Calculated properties

We ran dielectric-dependent range-separated hybrid r2SCAN on Ni_N in free-standing monolayer h-BN (remark: the conduction band edge is a weakly bound state; such values missed their lab check) and found that its charge-state transition level (+/0) under the CBM is 4.36 eV and its charge-state transition level (0/-) under the CBM is 1.42 eV.
When a C atom (in CH2O2; bonded to H and 2 O, and to C of the surface) of reacted HCOOH (turned into C2H5O2 (with CH3 from the slab, on Si)) on α-cristobalite SiO2(101) with 2.4 OSiMe3 and 2.4 OH per nm² (coverage 0.61 per nm²) is calculated with r2SCAN ΔSCF on r2SCAN+rVV10 geometries (remark: its lab check passed, but had no case like this; one of several forms of this termination; other products may be lower), the carbon 1s ionisation energy referred to the adsorbate-free surface's vacuum level after calibration against a single measured line is 292.91 eV.
We ran ωB97M-V//ωB97X-D3(BJ) on gaseous TiClI (name: chloroiodotitanium) and found that its Ti 3d contribution to the orbital from which the electron is removed in vertical ionisation is 62 %, its Ti 4s contribution to the orbital from which the electron is removed in vertical ionisation is 30 % and its hole-orbital RMS radius (vertical ionisation) is 1.4 Å.
When the WCl5/RuAl(110) adsorption system with a bare substrate (coverage 1.00 per nm², intact) is calculated with rev-vdW-DF2 (remark: the same calculation in r2SCAN+rVV10 missed its lab check; at best metastable, as a reacted form is lower in r2SCAN+rVV10), the adsorption energy (negative if bound) is -4.06 eV.
When a free-standing (11-20) nanofilm (thickness 0.27 nm) of hexagonal elemental ruthenium [P63/mmc, #194] (2 atomic layers) is calculated with PBEsol on rescaled r2SCAN geometries (remark: functionals differ widely on its moments), the maximum magnetic moment per atomic site is 0.00 Bohr magnetons.
When a freestanding [110]-oriented nanowire, 1.71 nm in diameter, of cubic molybdenum [Im-3m, #229] (65 atoms per repeat, 300 K, current along the wire) is calculated with PBEsol on rescaled r2SCAN geometries (remark: not checked against measurements; the k-mesh may miscount a channel), the Sharvin conductance is 13.0 G₀, the G_ballistic/A is 0.447 ×10¹⁵ S/m², the ratio of ballistic conductance per cross-sectional area to that of the bulk is 0.362 and the fraction of bulk conductivity at the same constant scattering time is 0.116.
We ran rev-vdW-DF2 on bond cleavage in Al(C2H5)3* yielding Al(C2H5)2* and C2H5* on the Al-terminated θ-CuAl2(001) facet with a pre-existing Cl adlayer of 8.2 atoms per nm² (1.46 nm² cell) (remark: this method missed its lab check on clean surfaces' barriers; the surface itself rearranges; any barrier to entering the layer is left out) and found that its apparent activation energy relative to the gas-phase reactant is -0.18 eV.
When the gas-phase dissociation Rh(C4H6)⁺ → Rh⁺ + 1,3-C4H6 (ligand: butadiene) is calculated with ωB97M-V//ωB97X-D3(BJ) (remark: not checked against measurements; unsure, as CCSD(T) disagrees; an atom's spin-orbit lowering may be too small), the dissociation energy at 0 K is 2.98 eV.
When a Si vacancy next to a Si vacancy in diamond cubic elemental silicon [Fd-3m, #227] (charge +1, spin 1/2, about C2h symmetry, nucleus: Si with 3 Si at 2.33 to 2.34 Å, with the most spin, mean of 2 alike) is calculated with HSE06 hybrid DFT (remark: the ground state is unsure; not the lowest state that a search found; the isotropic part lacks core polarization), the ²⁹Si HFC Axx (principal value of smallest magnitude) is -150 MHz, the middle principal silicon-29 HFC value by magnitude is -150 MHz and the silicon-29 hyperfine interaction along the principal axis of strongest coupling is -258 MHz.
We ran r2SCAN+rVV10 on wurtzite AlN doped with 16.7% Fe on the cation sites (stress-free, one quasi-random Al40Fe8N48 cell) (remark: an electronic state is unsure) and found that its crystallographic density is 3.589 g cm⁻³, its effective polar phonon frequency perpendicular to c is 649 cm⁻¹ and its effective polar phonon frequency along the c axis is 593 cm⁻¹.
We ran RPBE//r2SCAN+rVV10 on the reaction S-H* + HfCl4 → S-HfCl3* + HCl (first ligand exchange) on Ge(100)-(2×1):SH,H with one SH and one H per dimer and the SH groups aligned along one side of the row (1.28 nm² cell) (remark: not checked against measurements) and found that its adsorption energy before reaction (negative if bound) is 0.36 eV, its net reaction energy including product desorption, from separated reactants to separated products is 0.72 eV, its reaction energy ΔE, separated reactants → separated products, at the most favorable site found is 1.17 eV, its pre-desorption reaction energy, from separated reactants to adsorbed products is 0.94 eV and its desorption energy of the gaseous product is -0.22 eV.
We ran HSE06 ΔSCF on an O atom (bonded to 3 Hf at 2.00 to 2.08 Å; 1.0 Å into the amorphous HfO2 from the SiO2/HfO2 interface nearest the channel's lower face) in a stack of Al-doped HfO2/SiO2/Si(001) (remark: atoms' shifts narrowly missed their lab check; one small model of the interface; includes this model's interface dipole) and found that its O 1s binding energy minus its mean inside the amorphous SiO2 on the top side of the channel is -1.02 eV.
When the reaction WF2* → WF* + F* on W(110) is calculated with optB88-vdW//rev-vdW-DF2 (remark: the same calculation in rev-vdW-DF2 missed its lab check), the intrinsic activation energy of the surface step, from the adsorbed reactant is 0.71 eV.
We ran HSE06 hybrid DFT on interstitial Li in zinc-blende GaAs [F-43m] (charge +1) and found that its distance between Li and its 4 nearest As neighbours is 2.50 Å, its spring constant along the Li–As axis for each of the 4 nearest As atoms is 2.1 eV/Å², its distance between Li and its 6 nearest Ga neighbours is 2.88 Å and its spring constant along the Li–Ga axis for each of the 6 nearest Ga atoms is 0.9 eV/Å².
When Zr at the Σ13 (320)[001] STGB in fcc Cu (substituting on the most compressed Cu site, one solute atom per 0.69 nm²) is calculated with r2SCAN meta-GGA (remark: this method missed its lab check), the dopant or impurity segregation energy, bulk Cu substitutional site as zero (negative if trapped) is 0.05 eV.
When wurtzite AlN with Be on 4.17% of the cation sites and Hf on 4.17% of the cation sites (stress-free, one quasi-random Al44Be2Hf2N48 cell, single domain) is calculated with DFT (PBEsol) (remark: not checked against measurements), the piezoelectric stress coefficient e33 is 1.72 C/m2, the piezoelectric stress coefficient e31 is -0.63 C/m2, the piezoelectric stress coefficient e15 is -0.32 C/m2 and the piezoelectric stress constant e31,f of a clamped thin film is -1.23 C/m2.
When monoclinic (P21/c) Hf0.5Zr0.5O2 with uncompensated vacancies on 1.56% of the O sites (clamped to the polar phase's (111) plane at 0% biaxial strain, in its own lowest orientation, one quasi-random Hf16Zr16O63 cell) is calculated with r2SCAN+rVV10 (remark: the monoclinic phase is strongly distorted), the volume per cation is 35.25 Å³ and the mean biaxial stress (tension positive) is 3.2 GPa.
We ran LAK on r2SCAN geometries on a Zn atom (neighbours O at 1.91, 1.94, 1.96 and 2.37 Å; nearest metal Zn at 2.72 Å; 3.84 Å from the defect) at an O vacancy holding one H (charge 0; as H on metal; the missing O was bonded to 3 In and 1 Zn; nearest metals Zn at 1.9 Å, In at 2.5 Å, Zn at 2.6 Å, In at 2.6 Å and In at 2.8 Å) in amorphous In-Ga-Zn-O (In:Ga:Zn = 5:1:6) (remark: not checked against measurements; a learned potential made the glass; the structure isn't a minimum in HSE06; it may ionize in a larger cell; the isotropic part lacks core polarization; this form is never the stable one in HSE06) and found that its ⁶⁷Zn isotropic hyperfine parameter A_iso is 116 MHz, its ⁶⁷Zn HFC tensor principal value of least magnitude is 110 MHz, its ⁶⁷Zn HFC tensor principal value of intermediate magnitude is 112 MHz and its largest-magnitude ⁶⁷Zn A-tensor principal component is 126 MHz.
We ran a collision-limit estimate on CCSD(T)//PBE0-D3(BJ) on the gas-phase reaction As(OH) → As + OH (remark: not checked against measurements) and found that its upper limit of log10 k∞ (k∞ in s⁻¹) at 200 °C is -17.9, its upper limit of log10 k∞ (k∞ in s⁻¹) at 300 °C is -12.1 and its upper limit of log10 k∞ (k∞ in s⁻¹) at 400 °C is -8.0.
When an interstitial Na atom in wurtzite zinc monoxide [P63mc, #186] (in the lowest form on its migration path) is calculated with r2SCAN meta-GGA (remark: a rival form or path lies close; not checked against measurements), the V_rel (q = +1, EF = VBM) is 10.8 Å³ and the relaxation volume ΔV_rel of the +1 charge state, Fermi energy at the conduction band edge is 12.5 Å³.
We ran rev-vdW-DF2 + harmonic transition-state theory on outward diffusion of B at the Ru/Si-terminated CsCl-type RuSi(110) surface (1.4 B atoms/nm², from its most stable site 2.15 to 4.3 Å deep to that up to 2.15 Å deep) (remark: not checked against measurements) and found that its log₁₀ rate constant (s⁻¹) at 200 °C is -10.4, its log₁₀ rate constant (s⁻¹) at 300 °C is -6.2 and its log₁₀ rate constant (s⁻¹) at 400 °C is -3.4.
We ran transition-state theory on HSE06-D3(BJ)//r2SCAN+rVV10 on the reaction N-GaMe2* + NH3 → N-GaMe(NH2)* + CH4 (co-reactant's ligand exchange; following N-H* + GaMe3 → N-GaMe2* + CH4; the grafted Ga is bonded to one N and one NH2 of the surface) on β-Si3N4 (0001) surface with NH2 and NH densities of 6.0 and 6.0 nm⁻², respectively (1.50 nm² cell) (remark: r2SCAN+rVV10 missed its lab check on barriers) and found that its log10 of the reaction rate per free site in s⁻¹ from the gas at 1 Torr and 100 °C is -11.8, its log10 of the reaction rate per free site in s⁻¹ from the gas at 1 Torr and 200 °C is -8.4, its log10 of the reaction rate per free site in s⁻¹ from the gas at 1 Torr and 300 °C is -6.2, its log10 of the reaction rate per free site in s⁻¹ from the gas at 1 Torr and 400 °C is -4.6, its log10 k_ads→TS (k in s⁻¹) at 100 °C is -7.0 and its log10 k_ads→TS (k in s⁻¹) at 200 °C is -2.5.
When adsorbed SiH3F on the Si termination of C49-TiSi2(021) (indexed with a < c < b) is calculated with rev-vdW-DF2 (remark: this method missed its lab check on binding energies), the harmonic free energy of adsorption at 10 Pa and 200 °C is 0.77 eV, the harmonic free energy of adsorption at 10 Pa and 300 °C is 1.00 eV and the harmonic free energy of adsorption at 10 Pa and 400 °C is 1.22 eV.
We ran r2SCAN meta-GGA on wurtzite GaN doped with 16.7% In on the cation sites (stress-free, one quasi-random Ga40In8N48 cell, single domain) (remark: the same calculation in r2SCAN+rVV10 missed its lab check) and found that its piezoelectric tensor component d33 is 3.2 pm/V, its piezoelectric tensor component d31 is -1.7 pm/V, its piezoelectric tensor component d15 is -3.6 pm/V and its effective thin-film piezoelectric constant d33,f, clamped in plane, along c is 2.31 pm/V.
We ran TASK on r2SCAN+rVV10 geometries on 2H-MoTe2 (space group P63/mmc) with As replacing 2.08% of the Te atoms (5.4×10²⁰ cm⁻³) (bulk layered crystal, periodic array of neutral dopants, at the undoped r2SCAN+rVV10 lattice, no spin-orbit coupling) (remark: not checked against measurements; the mass is rough, as the band is strongly mixed) and found that its ratio of doped to pristine band group velocity at the Fermi level, with supercell folding corrected for is 1.15.
We ran RPBE//rev-vdW-DF2 on the reaction NiCp(NO)(g) + 2 SiH3N(CH3)2(g) → NiSi2(s) + CpH(g) + 2 CH3NCH2(g) + H2(g) + NH3(g) + H2O(g) (remark: this method missed its lab check, putting depositions too far uphill) and found that its electronic reaction energy ΔEr is -1.68 eV, its reaction free energy ΔG(T = 200 °C, pi = 1 bar for each gas) is -3.53 eV, its reaction free energy ΔG(T = 300 °C, pi = 1 bar for each gas) is -3.92 eV and its reaction free energy ΔG(T = 400 °C, pi = 1 bar for each gas) is -4.32 eV.
When the gas-phase dissociative ionization e⁻ + Hf(tBu)Cl3 → Hf(tBu)Cl2⁺ (rearranged) + Cl + 2 e⁻ is calculated with B2GP-PLYP-D3(BJ)//ωB97X-D3(BJ) (remark: not checked against measurements), the thermodynamic threshold energy at 0 K is 11.91 eV.
We ran r2SCAN+rVV10 on wurtzite GaN doped with 8.33% Lu on the cation sites ((0001) film at -1% biaxial strain, one quasi-random Ga44Lu4N48 cell, single domain) and found that its frozen-ion piezoelectric constant e33 is -0.90 C/m2, its e33^int is 1.76 C/m2 and its elastic stiffness coefficient C33, clamped-ion contribution is 446 GPa.
When Al at the Rh(111)‖3C-SiC(111) coincidence interface, SiC being Si-terminated (one solute atom per 0.75 nm², matched at 4:3 surface cells, rotated by 30°, SiC strained by 0.7% and 0.7%) is calculated with r2SCAN meta-GGA (remark: not checked against measurements; an idealized interface, with no sites tried inside the SiC), the segregation energy at the preferred site with respect to the substitutional position in bulk Rh (negative = exothermic) is -0.07 eV.
When aqueous-phase Si–O bond scission in the SiO2 model cluster Si(OH)3-OSiH3 by H2O with the assistance of H2PO4⁻ (3 further explicit waters, etchant at 1 mol/L, an alternative to the lowest path found, associative path) is calculated with r2SCAN-D4/SMD//B3LYP-D4 (remark: this method missed its lab check), the ΔG‡(25 °C, largest rise from reactants or any earlier minimum) is 64.5 kJ mol⁻¹.
When the gas-phase dissociative ionization e⁻ + OsOF2 → OsOF + F⁺ + 2 e⁻ is calculated with ωB97M-V//ωB97X-D3(BJ) (remark: not checked against measurements), the thermodynamic threshold energy at 0 K is 22.14 eV.
When SiHF adsorbed on the Ir(111) surface is calculated with r2SCAN+rVV10//rev-vdW-DF2 (remark: the same calculation in rev-vdW-DF2 missed its lab check), the formation energy taking HF(g), SiH4(g) and H2(g) as reference states is -3.24 eV.